| formula | system | theory | remark | result |
|---|---|---|---|---|
| the reaction Mo(CH2CCH2)* → Mo* + CH2CCH2* on Mo(321) | - | optB88-vdW//rev-vdW-DF2 | this method puts whole depositions too far uphill | ΔE of reaction with adsorbates at infinite separation 0.09 eV |
| nitrogen incorporated in place of oxygen in the amorphous InGaZnO4 network | at an O site originally bonded to Ga at 1.88 Å, Zn at 2.06 Å, Ga at 2.15 Å, In at 2.18 Å | DFT (r2SCAN) | a learned potential made the glass; not checked against measurements, and a related check on crystals missed; a single hole may be bound too weakly; one site in one model; may include the glass's own relaxation | (-/0) acceptor level below the conduction band 0.61 eV; (-/0) acceptor level above the valence band 0.64 eV |
| CH3F adsorbed on the Al-terminated θ-CuAl2(001) surface | - | rev-vdW-DF2 | - | smallest bond length between F of the adsorbate and Al of the surface 2.31 Å; longest C-H bond length in the adsorbate 1.10 Å; C–F bond length in the adsorbate 1.43 Å |
| a-SiO2 (4.1 OH/nm²) | reaction Ru(tmm)(CO)3 → Ru(tmm)(CO)2* + CO (Ru(tmm)(CO)3 = tricarbonyl(trimethylenemethane)ruthenium) at a full inhibitor layer of (dimethylamino)trimethylsilane (bound by SiMe3(NMe2) + H* → SiC3H9* + C2H7N; 2.8 per nm²), less one molecule per cell,, 1.45 nm² supercell | rev-vdW-DF2//r2SCAN+rVV10 | not checked against measurements; one patch of a glass that a learned potential made; the slab has a lower form | ETS − E(separated reactants) 1.37 eV; activation energy Ea referenced to the adsorbed state 1.89 eV; inhibitor-induced shift in transition-state energy (inhibited minus uninhibited surface, each at its best site) 0.28 eV; reaction energy to the adsorbed products, relative to the separated reactants 0.97 eV; ΔE, separated reactants → separated products 1.19 eV |
| O-deficient, Dy-doped monoclinic HfO2 (P21/c), 18.8% of cation sites holding Dy and 4.69% of O sites empty for charge neutrality | fully relaxed, single Hf26Dy6O61 SQS | DFT (r2SCAN) | not checked against measurements | shortest pseudocubic lattice parameter 5.192 Å; intermediate pseudocubic lattice constant 5.213 Å; largest pseudocubic lattice parameter 5.337 Å |
| atomic S adsorbed on fluorinated monoclinic HfO2(-111), with 18.3 F per nm² | 0.76 adsorbates per nm² | r2SCAN+rVV10 | the surface is metastable, as it has a lower form; a bond of the surface opens | shortest S_ads–Hf_surf bond distance 2.59 Å; shortest S_ads–O_surf bond distance 1.72 Å |
| beta-N4Si3 | C_Si-C_Si, charge +1, Cs symmetry, local vibrational mode: the highest of 5, mainly a stretch of N-C | DFT (r2SCAN) | - | harmonic frequency 1303 cm⁻¹; harmonic frequency with both ¹²C atoms of the defect replaced by ¹³C 1272 cm⁻¹; harmonic wavenumber after ¹⁴N → ¹⁵N isotope substitution at an N site 1.37 Å from the defect C atom 1292 cm⁻¹ |
| reaction Ru(dmbd)(CO)* → Ru(CO)* + dmbd* on Ru(10-15) | dmbd: 2,3-dimethylbutadiene | optB88-vdW//rev-vdW-DF2 | this method puts whole depositions too far uphill | ΔE of reaction with adsorbates at infinite separation -0.30 eV |